{"formula": "single Cl atom adsorbed on the fcc Rh(111) surface in each periodic cell", "case": "100 Å² surface cell", "xc": "DFT (r2SCAN)", "mean Rh-Cl bond length between added atoms and the substrate [Å]": 2.43}